When BiSb7Te12 (R3m) (+2% biaxial strain in the (0001) plane) is calculated with PBE+D3(BJ), the a-axis length is 8.747 angstrom, the lattice constant c is 29.22 angstrom, the theoretical density is 6.671 g/cm3, the mean nearest-neighbour (NN) spacing is 3.049 angstrom, the minimum first-shell coordination distance d_min of Bi is 3.101 angstrom and the first-shell Bi bond distance (max.) is 3.205 angstrom.